Computed values

HfPtGe(001) surface [#62], thickness t = 19.1 Å
functional: r2SCAN+rVV10
work function: 4.30 eV

HfTiPdCu [P4mm], (110) surface, 4.5 Å film
functional: r2SCAN
work function: 4.07 eV

Sc₃Sb₂Te, slab cut parallel to the (010) plane, slab thickness ca. 12 Å, Miller indices {110} in the underlying cubic lattice, Nb substitution at the outermost Sb positions
functional: HSE03
work function: 3.59 eV

Rh5Pd [P4/mmm], (110) surface, 7.6 Å film
functional: HSE12s
work function: 5.29 eV